In₆Cd₆Zn₃Mg (space group P1) / PET-OMat-S (machine-learned potential) / Debye temperature ΘD from the average sound velocity 126.4 K